Calculated properties

NdNi4In (#216), at the lattice parameters of NdNi4Cd | DFT-PBEsol (remark: doubtful) | density of states within about 0.2 eV of the Fermi level: 1.852 states/eV per atom | spin polarisation near the Fermi level: 72.28 %
TaRh$_{3}$ (P6$_{3}$/mmc) | LAK | density of states within about 0.2 eV of the Fermi level: 0.712 states/eV per atom
Ti$_{4}$AuAsC$_{2}$ (P$\bar{6}$m2), using the Ti$_{4}$AuAsN$_{2}$ cell parameters | DFT (LDA) | density of states within about 0.2 eV of the Fermi level: 0.693 states/eV per atom
Cr3S2 (I4/mmm) | rVV10 | density of states within about 0.2 eV of the Fermi level: 1.248 states/eV per atom | shear modulus (Hill average): 29.10 GPa | Young's modulus (Hill average): 77.42 GPa | elastic constant C11: 230.6 GPa | elastic constant C12: 59.85 GPa | elastic constant C13: 29.10 GPa